{"compound": "c-Si", "system": "Au_{Si}-Cᵢ associate, charge 0, spin 3/2, about Cs symmetry, nucleus: Au with 5 Si at 2.48 to 2.64 Å, part of the defect, 3.57 Å from the atom with the most spin", "method": "DD-PBE0 on HSE06 geometries", "remark": "transition-metal guests' couplings missed their lab check; a state with opposed spins is lower; the ground state is unsure; the orbital term is left out, and may be large", "isotropic HFCC of gold-197 [MHz]": -8.95, "¹⁹⁷Au anisotropic hyperfine coupling b (A∥ = a + 2b) [MHz]": -5.28}